First-principles data

With r²SCAN, we obtain for the (11-20) surface of AgCu3Al2 in P3m1 (t_film = 4.1 Å) a workfunction of 4.54 eV.